Crystal  Symmetry  Functional  Result
C12H8CdCl2N2  C2/c  r2SCAN+rVV10  ΔE_f -0.17 eV atom⁻¹
CsPbPuCl6  C2  r2SCAN+U  calculated lowest direct bandgap 2.07 eV; calculated band gap including spin-orbit coupling 1.90 eV
LaMnSb3  #57  r2SCAN+rVV10  magnitude of the Mn spin magnetic moment with spin-orbit coupling 3.63 μB; total spin moment (SOC included) 3.21 μB per formula unit
InRuSc  #63  r2SCAN meta-GGA  zz component of the Sc electric-field-gradient tensor in its principal axis system 1.60 ×10²¹ V/m²; Sc-site field-gradient asymmetry parameter 0.32; Sc quadrupolar coupling constant C_Q (absolute value) 8.53 MHz; highest NQR transition frequency for Sc 1.81 MHz; zz component of the Ru electric-field-gradient tensor in its principal axis system 2.39 ×10²¹ V/m²; Ru-site field-gradient asymmetry parameter 0.22
HfAuZn2  P4/mmm  r2SCAN meta-GGA  imaginary part of the interband dielectric function at 0.5 eV 44; imaginary part of the interband dielectric function at 0.75 eV 34; imaginary part of the interband dielectric function at 1 eV 24; imaginary part of the interband dielectric function at 1.25 eV 20; imaginary part of the interband dielectric function at 1.5 eV 16; imaginary part of the interband dielectric function at 2 eV 8.9
Y4Ni11In20  C2/m  r2SCAN meta-GGA  unscreened Drude plasma frequency ħω_p 3.37 eV; minimum Drude plasma frequency over polarization directions 1.88 eV; lowest plasmon energy 12.64 eV; solar absorptance of an opaque sample 41 %; luminous transmittance T_lum for a 10 nm thin film 23 %; bandwidth of hyperbolic dispersion 0.00 eV
Ba10Bi9O30Y  #2  r2SCAN meta-GGA  zz component of the Y electric-field-gradient tensor in its principal axis system 1.06 ×10²¹ V/m²; Y-site field-gradient asymmetry parameter 0.71
CsMnSe3Sm  #63  r2SCAN+rVV10  ratio of bulk to shear moduli (K/G) 1.56; P-wave velocity V_P 3.12 km/s; transverse speed of sound 1.83 km/s; mean sound velocity v_m 2.03 km/s; Debye characteristic temperature 192 K; minimum lattice contribution to the thermal conductivity 0.38 W/m·K
Se3Ti2  #9  r2SCAN meta-GGA  volume 20.3 Å³ per atom
As2BaO8Zn2  #148  r2SCAN meta-GGA  average Bader charge of Ba 1.70 e; average Bader charge of Zn 1.42 e; average Bader charge of As 2.77 e; average Bader charge of O -1.26 e
GdInPdPt  #186  r2SCAN meta-GGA  bandwidth of hyperbolic dispersion 0.00 eV; average interband ε₂ between 800 and 2500 nm 35
Ag2InLa  #194  r2SCAN meta-GGA  5d orbital population per La atom (occupied states) 2.3; centre of gravity of the occupied La 5d states with respect to the Fermi energy -2.10 eV; 4f orbital population per La atom (occupied states) 0.1; centre of gravity of the occupied La 4f states with respect to the Fermi energy -2.04 eV; 4d orbital population per Ag atom (occupied states) 9.7; centre of gravity of the occupied Ag 4d states with respect to the Fermi energy -5.09 eV
Mn2AuGa  P4/mmm  r2SCAN meta-GGA  average atomic basin volume of manganese from Bader analysis 12.1 Å3; average atomic basin volume of gold from Bader analysis 21.9 Å3; average atomic basin volume of gallium from Bader analysis 15.8 Å3
BrCl2GaPb  #11  r2SCAN+rVV10  splitting of the top two valence bands 0.24 eV
Ag2Rb2SnTe4  #42  r2SCAN+rVV10  average atomic basin volume of rubidium from Bader analysis 27.5 Å3; average atomic basin volume of silver from Bader analysis 22.7 Å3; average atomic basin volume of tin from Bader analysis 24.6 Å3; average atomic basin volume of tellurium from Bader analysis 43.4 Å3
Sc2Mg3Ga3  Pm  r2SCAN meta-GGA  ΔE_f -0.36 eV atom⁻¹
ordered Ba0.5Ca0.5GaAl  #164  r2SCAN meta-GGA  shortest Ga–Al distance 2.54 angstrom; shortest Ca–Ga distance 3.31 angstrom; shortest Ba–Al distance 3.64 angstrom
Au3Sb2  Ibam  r2SCAN meta-GGA  bandwidth of hyperbolic dispersion 0.00 eV; average interband ε₂ between 800 and 2500 nm 47
Ca2Sr13  #2  r2SCAN meta-GGA  C45 3.4 GPa; C46 -0.4 GPa; C56 -0.4 GPa
AgBRh2  #164  r2SCAN meta-GGA  bulk elastic modulus 156 GPa
(NH4)4P4S8·2H2O  #55  r2SCAN+rVV10 shifted to the HSE06 gap  refractive index at 589 nm for light polarized along a 2.17; refractive index n along [010] at λ = 589 nm 2.12; real part of the refractive index for E ∥ c at 589 nm 2.05
AsSTi  #71  r2SCAN meta-GGA  bulk elastic modulus 109 GPa
Y6PdBr10  P-1  r2SCAN+rVV10  C45 2.8 GPa; C46 -1.7 GPa; C56 -0.5 GPa
TaPd6Pt  I4/mmm  r2SCAN meta-GGA  bandwidth of hyperbolic dispersion 0.00 eV; average interband ε₂ between 800 and 2500 nm 51
Cl10Cs3OTa2  #139  r2SCAN+rVV10  zz component of the Ta electric-field-gradient tensor in its principal axis system -31.9 ×10²¹ V/m²; Ta-site field-gradient asymmetry parameter 0.70; Ta quadrupolar coupling constant C_Q (absolute value) 2444 MHz; highest NQR transition frequency for Ta 497 MHz; zz component of the O electric-field-gradient tensor in its principal axis system -0.29 ×10²¹ V/m²; O-site field-gradient asymmetry parameter 0.87
NS2Y3  #71  r2SCAN meta-GGA  shortest Y–N distance 2.44 angstrom; shortest Y–S distance 2.71 angstrom
Rb3Co2H9  P63/mmc  r2SCAN meta-GGA  m_e* (∥ ab) 2.8 m0; electron effective mass along [001] 1.2 m0
2H-LiNbS2  P63/mmc  r2SCAN meta-GGA  electron density-of-states effective mass 2.0 m0; effective density of states for electrons at T = 300 K 7.2e+19 cm^-3; energy separation to the next conduction band 0.45 eV; hole effective mass m_p* 0.58 m0; hole DOS effective mass 0.58 m0; effective density of states in the valence band at 300 K 1.1e+19 cm^-3
cesium plutonyl chloride  #12  r2SCAN+rVV10 shifted to the HSE06 gap  energy at which direct absorption first reaches 1 per micrometre 2.92 eV; calculated E_onset − E_g 0.20 eV; energy at which direct absorption first reaches 10 per micrometre 3.78 eV; optical absorption coefficient for vertical transitions at a wavelength of 589 nm 0.00 per μm; photovoltaic efficiency limit of a 0.5 μm film from direct optical transitions 3.7 %
Fe2GaO7Sr2Y  #9  r2SCAN+U  electron band mass 0.55 m0
Li2NpS6Tl3  #12  r2SCAN meta-GGA  volume 23.5 Å³ per atom
Co4MnNi8  #12  r2SCAN meta-GGA  shortest Co–Co distance 2.43 angstrom; shortest Co–Ni distance 2.44 angstrom; shortest Ni–Ni distance 2.46 angstrom; shortest Mn–Ni distance 2.48 angstrom